DFT results

Q: What does r2SCAN+rVV10 give for the short-circuited Ni/PbZr₀.₅Ti₀.₅O₃/Ni heterostructure (tetragonal P4mm film, all layers (001)-oriented) (17 cation planes thick, ending in (Zr,Ti)O2, ordered alloy, fcc Ni strained to fit the film, abrupt single-domain model, at the interface that the polarization points toward) (remark: not checked against measurements)?
A: The interface distance d from the film's terminal cations to the electrode's first atomic layer is 1.92 Å, the first-layer buckling of the electrode is 0.58 Å, the Bader charge per unit area of the electrode half nearer the interface is -0.14 e/nm², the mean magnetic moment in the electrode's first plane is 0.69 μB, the average Bader charge of the film's outermost O atoms is -1.26 e and the z(outermost O) − z(outermost cations) in the film (z pointing outward) is -0.21 Å.